First-principles data

With PBE, we obtain for an isolated sheet of BiScInSbTe6 an energy of mixing from BiIn2SbTe6 and BiSc2SbTe6 as such sheets of 2.945 meV/atom.
With PBE, we obtain for a sheet of Bi2ScIn3Sb2Te12 an energy of mixing from BiIn2SbTe6 and BiSc2SbTe6 as such sheets of 2.269 meV/atom.